DFT results

B2 Mg1 Si2 (Pnnm) by MACE-MPA-0 (machine-learned potential) -> heat of formation 0.11 eV/atom
Co1 Mn1 Pd1 Pt5 (Pmm2) by PET-OMat-S (machine-learned potential) -> heat of formation -0.18 eV/atom